rMS-RPBEl gives Sn substituting for Al (site 1 of 3) in TiAl2 in Cmmm (1 in 24) an electronic DOS in a window of about ±0.4 eV centered on the Fermi energy of 0.457 states/eV per atom.